Computed values

We ran transition-state theory on rev-vdW-DF2//r2SCAN+rVV10 on the reaction O-H* + Ru(tmm)(CO)3 → O-Ru(CO)3(tmm·H)* (Ru(tmm)(CO)3 = tricarbonyl(trimethylenemethane)ruthenium) at a full inhibitor layer of benzotriazole (bound by benzotriazole + OH* → C6H4N3* + H2O; 2.1 per nm²), less one molecule per cell, on a-SiO2 with a surface OH coverage of 4.1 per nm² (lateral cell area 1.45 nm², under 10 Pa of gas) (remark: not checked against measurements; a lower path may exist; one patch of a glass that a learned potential made; the product can fall back, so it assumes a further step that takes 1 s; the reference layer relaxed to a lower form; the slab has a lower form; with estimated vibrations) and found that its log10 of the net turnover frequency in s⁻¹ at 150 °C, neglecting competing reactions is -11.3, its log10 of the net turnover frequency in s⁻¹ at 250 °C, neglecting competing reactions is -9.7 and its log10 of the net turnover frequency in s⁻¹ at 350 °C, neglecting competing reactions is -10.3.